Computed values

- (11$\bar{2}$0)-oriented GaPbIO$_{6}$ surface (P312), 5.2 Å thick film: r²SCAN surface energy 0.88 J/m^2
- (010)-oriented ScPdAu$_{4}$ surface (C2/m), 17.3 Å thick film: r²SCAN surface energy 1.20 J/m^2
- Cs2HfCl4Br2 (C2/m), (100) surface, 19.1 Å film: WC (remark: doubtful: it includes the strain energy of another functional's geometry) surface energy 0.08 J/m^2
- (110)-oriented Y$_{5}$Cu$_{4}$Al surface (P4/mmm), 4.9 Å thick film: HSE06 (remark: doubtful: it includes the strain energy of another functional's geometry) surface energy 1.14 J/m^2
- LiAlSe2 (I-42d), (110) surface, 6.2 Å film: HSE06 surface energy 0.52 J/m^2
- MgHf3Pt2 (Pmc21), (110) surface, 7.8 Å film: r²SCAN surface energy 1.96 J/m^2
- (110)-oriented NiCuAl$_{2}$ surface (Fm$\bar{3}$m), 8.2 Å thick film: r2SCAN+rVV10 surface energy 1.69 J/m^2
- (100)-oriented Ta$_{5}$Au surface (Cmmm), 6.9 Å thick film: HISS (remark: doubtful: it includes the strain energy of another functional's geometry) surface energy 2.91 J/m^2
- (100)-oriented Sr$_{2}$NiH$_{5}$ surface (I4mm), 10.3 Å thick film: HSE06 (remark: doubtful: it includes the strain energy of another functional's geometry) surface energy 0.70 J/m^2
- (110)-oriented Hf$_{4}$ZrC$_{2}$N$_{3}$ surface (C2/m), 9.1 Å thick film: PBEsol surface energy 3.45 J/m^2
- AgInSTe (Cc), (010) surface, 13.0 Å film: HSE06 surface energy 0.31 J/m^2
- (100)-oriented Sc$_{3}$PdO surface (I4/mcm), 9.0 Å thick film: PBEsol surface energy 1.52 J/m^2
- (10$\bar{1}$0)-oriented PtNi$_{3}$ surface (R$\bar{3}$m), 6.0 Å thick film: BEEF-vdW (remark: doubtful: it includes the strain energy of another functional's geometry) surface energy 1.91 J/m^2
- (001)-oriented YNiIn$_{2}$ surface (Cmcm), 10.9 Å thick film: mBEEF (remark: doubtful: it includes the strain energy of another functional's geometry) surface energy 1.35 J/m^2
- LaSF (lanthanum fluoride sulfide) (P$\bar{6}$m2), (11$\bar{2}$0) face, 8.2 Å thick film: r²SCAN surface energy 0.88 J/m^2
- (11$\bar{2}$0)-oriented Al$_{2}$C surface (P$\bar{3}$m1), 7.7 Å thick film: PET-OMat-S (machine-learned potential) surface energy 1.91 J/m^2